First-principles data

formula & symmetry & functional & B$_0$ [GPa] \\
\hline
B2 CaTl & - & DFT (LDA) & 43 \\
LiMgAgSn intermetallic & F-43m & PET-OMAD-S (machine-learned potential) & 56 \\